First-principles data

Formula  Symmetry  System  Functional  Result
K4HF3  Pm-3m  -  B1WC  theoretical band gap 5.4 eV
rhombohedral CGe  R3m, #160  -  CHGNet 0.3.0 (machine-learned potential)  cell volume per atom 12 Å³/atom
tetragonal Nb3Ta4W  P4/mmm, #123  +0.8% [100] uniaxial strain  DFT-PBEsol  cell volume per atom 17 Å³/atom
ordered Hf0.75Ti0.25S2  -  ultrathin sheet  GW (G0W0 from r²SCAN)  theoretical band gap 2.4 eV
ZrRuCoGe  F-43m  -  DFT-PBEsol  cell volume per atom 14 Å³/atom
orthorhombic CoNiSc6  Fmmm, #69  -  DFT-PBEsol  theoretical band gap 0.0 eV
monoclinic Al7As3P2Sb2  Cm, #8  -  PET-MAD-S 1.6 (machine-learned potential)  cell volume per atom 24 Å³/atom
orthorhombic AlCaNO  Pca2_1, #29  -  TASK  theoretical band gap 4.3 eV
Rh7Al  Fm-3m  -0.75% biaxial strain in the (001) plane  GFN1-xTB (tight binding)  strain energy 1.298 meV atom⁻¹; half-trace of the in-plane stress tensor (compression negative) -2.282 GPa
W3SiC  Cmcm  -  optB88-vdW  mean density of states in a window of roughly ±0.2 eV centred on E_F 0.667 states/eV per atom
monteponite (CdO)  -  constrained to the CaO lattice  DFT-r2SCAN  mean density of states in a window of roughly ±0.2 eV centred on E_F 0.103 states/eV per atom; modulus of rigidity (Hill average) 44.96 GPa; isotropic Young's modulus in the Voigt–Reuss–Hill (VRH) scheme 119.3 GPa; elastic constant C11 162.3 GPa; elastic constant C12 90.80 GPa; elastic constant C44 52.39 GPa
trigonal Ga6S3Se2Te  P3m1, #156  -  r²SCAN+D3(BJ)  cell volume per atom 24 Å³/atom